At the DFT-r2SCAN level, the (100) face of Ti₃CN₂ [C2/m, #12] (13.5 Å thin film) shows an average nearest-neighbor distance of 2.064 angstrom, a slab thickness between the outermost nuclei of 12.10 angstrom and a shortest interatomic distance of 1.987 angstrom.
According to DFT-PBEsol, the (001) surface of TiGe2O6 [C2] (11.6 Å film) has a CBM depth below vacuum of 4.8 eV.
At the DFT-HSE06 level, an isolated sheet of CdZnCl₄ shows an IP of 8.8 eV.
At the DFT-PBEsol level, a neutral N monovacancy (VN) (site 4 of 5) in Ga₆N₅As [P3m1, #156] (36 atoms per supercell) shows an electronic density of states near the Fermi level (within about 0.4 eV) of 0.179 states/eV per atom.
According to DFT-PBE, the (101̄0) face of CrMn₃Te₄ [P3̄m1, #164] (10.7 Å thin film) (remark: not the ground state) has a vacuum work function of 4.5 eV.
According to DFT-PBE, C-site N (NC) in beta-Mn-type Mo₃Al₂C (1 out of 4) has an electronic density of states near the Fermi level (within about 0.4 eV) of 0.687 states/eV per atom.
According to DFT-PBE, the (010) face of orthorhombic dimolybdenum carbide (9.1 Å thin film) has a specific surface energy of 3.0 J/m2.
At the PW91+U level, the (112̄0) face of 2H-zinc sulphide (5.8 Å thin film) shows an IP of 6.5 eV. Experiment gives ZnS (phase not stated) an ionisation energy of 7.5 eV.
According to DFT-r2SCAN, HfTiTa₂O₈ [I4/mmm, #139] (remark: doubtful) has an electronic density of states near the Fermi level (within about 0.4 eV) of 0.479 states/eV per atom and a spin polarization P close to the Fermi level of 28.30 %.
According to DFT-HSE06, Hf₄TiSnSiGeO₁₆ [Pmmm, #47] has a calculated energy gap of 3.3 eV.
At the DFT-PBE level, Mg-site In (InMg) (next to 1 S and 3 Se) in Mg₂Cd₄S₅Se [P3m1, #156] (1 out of 6) shows a substitution energy of 2.4 eV.
At the DFT-PBEsol level, PrPt4In [F-43m] shows a cell parameter a of 7.572 angstrom.
At the DFT (LDA) level, a neutral Te self-interstitial (Teᵢ) in rhombohedral germanium telluride (32-atom cell, Ge-rich growth conditions) (remark: doubtful: it includes the strain energy of another functional's geometry) shows an energy of formation of 3.3 eV.
At the DFT (LDA) level, InGa₂SbAs₂ [P3m1, #156] (remark: doubtful) shows an electronic density of states near the Fermi level (within about 0.4 eV) of 0.047 states/eV per atom.
According to DFT (LDA), the (112̄0) face of NaYAsBr [R3m, #160] (8.2 Å thin film) has a CBM depth below vacuum of 2.9 eV.
At the DFT-PBEsol level, the (100) face of Al₂GaAs₃ [I4̄m2, #119] (4.0 Å thin film) shows a CBM depth below vacuum of 3.8 eV.
At the r2SCAN+D3(BJ)-ATM level, Bi substituting for Si (site 4 of 4) in Ti3IrSi4 [Pm] (25% Bi) shows an electronic density of states near the Fermi level (within about 0.4 eV) of 0.564 states/eV per atom.
According to DFT-r2SCAN, Lu₄SeS₃ [Pm3̄m, #221] has an atomic volume of 20 A^3/atom.
At the DFT-PBEsol level, the (112̄0) face of TiTaC₂ [R3̄m, #166] (4.6 Å thin film) shows an average nearest-neighbor distance of 2.125 angstrom, a slab thickness between the outermost nuclei of 3.232 angstrom and a shortest interatomic distance of 2.078 angstrom.
At the DFT (LDA) level, Ni2TlS2 [I4/mmm] shows an electronic density of states near the Fermi level (within about 0.2 eV) of 0.871 states/eV per atom.
At the DFT-PBE level, neutral antisite Ti on the Sr sublattice (TiSr) in Sr₂ZrTiO₆ [I4/m, #87] (30 atoms per supercell) shows a calculated widest band gap in the vicinity of the Fermi level of 2.569 eV and a calculated ε(lowest unoccupied) − ε(highest occupied) of 0.000 eV.
At the MACE-MPA-0 (machine-learned potential) level, the (001) surface of CsI3 [Pnma] (10.5 Å film) shows a specific surface energy of 0.1 J/m2.
At the DFT-PBEsol level, Pb₂LaPO₆ [Fm3̄m, #225] shows a directional harmonic mean hole mass ⟨1/m_h*⟩⁻¹ of 0.441 mₑ and a max. Γ phonon freq. (computed cell) of 805.4 cm⁻¹.
At the DFT-r2SCAN level, In-site Pb (PbIn) (site 2 of 3) in InAlPAs [Pm, #6] (1 out of 6) shows a cell parameter a of 7.085 angstrom, a lattice parameter b of 4.108 angstrom, a unit-cell parameter c of 10.13 angstrom, an average distance from the dopant site to its 4 nearest neighbors of 2.717 angstrom and a per-atom volume change ΔV/V_0 of 1.672 %.